At the r2SCAN-L level, B$_{13}$O$_{2}$ (#166) (remark: doubtful: the average over energy may be far from the value at the Fermi level itself, and can even change the other way) shows a N(E) within ~0.4 eV of E$_{F}$ of 0.183 states/eV per atom.